| Crystal | Symmetry | Case | Functional | Remark | E_vac − E_VBM [eV] |
|---|---|---|---|---|---|
| Cd4ZnS4Se | Imm2, orthorhombic | (010) surface, film thickness 4.1 Å | HSE03+SOC | - | 6.24 |
| Ag2TeI6 | - | atomically thin sheet | DFT (r2SCAN) | - | 6.10 |
| Hf2NiSi2 | P4/mbm, tetragonal | (100) surface, film thickness 6.1 Å | mBEEF | - | 4.06 |
| InGa5TeSe5 | - | neutral Ga vacancy (site 4 of 5) in a sheet, 36-atom cell | HISS | doubtful | 5.80 |
| CdHgZnSe3 | Cm, monoclinic | (010) surface, film thickness 6.3 Å | DFT (r2SCAN) | - | 5.76 |
| CaTiO3 (calcium titanate) | R-3, rhombohedral | (10-11) surface, film thickness 17.4 Å | DFT (r2SCAN) | - | 5.19 |
| Pb4SnS5 | I4/m, tetragonal | (100) surface, film thickness 13.9 Å | r²SCAN+rVV10 | - | 4.31 |
| WMoSSe3 | P21/m, monoclinic | atomically thin sheet, 1L | DFT (LDA) | doubtful | 5.58 |
| CaBiO3 | P21/c | (010) surface, 12.0 Å film | DFT (LDA) | - | 5.78 |
| HgGeS | - | (11-20) film, about 9 Å thick, with Sn for the outermost Ge | DFT (PBEsol) | - | 4.58 |
| In4S3Se3 | C2 | (100) surface, 19.6 Å film | DFT (r2SCAN) | - | 6.15 |
| Ca2SnS4 | Pbam, orthorhombic | (100) surface, film thickness 17.6 Å | DFT (PBEsol) | - | 5.40 |
| ZrSe2Cl2 | C2/m | sheet, 1 layer | TASK | - | 6.18 |
| SrRhF6 | R-3m, rhombohedral | (11-20) surface, film thickness 7.2 Å | hybrid DFT (HSE06) | - | 9.24 |
| TeO2 | Ima2 | (100) surface, 10.4 Å film | HISS | doubtful: the cells may differ in a second way, such as a distortion that only some of them made, so their differences needn't come from the stated change | 7.99 |
| AgCuF6 | R-3, rhombohedral | (10-10) surface, film thickness 4.5 Å | HISS | - | 11.14 |